Computed values

* rhombohedral ordered Zn0.75Cd0.25Te0.25Se0.75 (R3m, #160): DFT-r2SCAN ΔHf -0.73 eV atom⁻¹
* TiW (Cmmm), (010) surface, 6.8 Å film: DFT-PBEsol E_vac − EF 4.78 eV